When trigonal Ag2La2SiSn [P3m1] is calculated with GGA-PBEsol, the incompressibility is 75 GPa.